DFT results

When a titanium-for-yttrium substitution in cubic Y2O3 (space group Ia-3) (charge +2, spin 1/2, on the Y site with 6 O at a mean 2.28 Å, about C1 symmetry, nucleus: Ti with 5 O at 1.85 to 2.13 Å, part of the defect, 2.93 Å from the atom with the most spin) is calculated with DFT-HSE06 (remark: transition-metal guests' couplings missed their lab check), the principal ⁴⁷Ti hyperfine value (smallest in size) is 1.27 MHz, the principal ⁴⁷Ti hyperfine value (middle in size) is 1.37 MHz, the principal ⁴⁷Ti hyperfine value (largest in size) is 1.88 MHz and the core-polarization part of the isotropic ⁴⁷Ti hyperfine coupling is -0.76 MHz.